First-principles data

With MACE-MPA-0 (machine-learned potential), we obtain for La2CuIrAs2O2 in P-4m2 a frequency of the lowest Γ-point optical mode (negative values denote imaginary frequencies) of 29.84 cm-1.